Be diffusion along the coincidence interface of Rh(111) with Ti-terminated TiN(111) (matched at 16:13 surface cells, rotated by 13.9°, TiN strained by -0.4% and -0.4%) was studied in DFT (r2SCAN) (remark: this method missed its lab check; an idealized interface), where its migration barrier of the Be interstitial or interstitialcy (along [-101]) equals 1.62 eV and its migration barrier of the Be interstitial or interstitialcy (along [1-21]) equals 1.62 eV.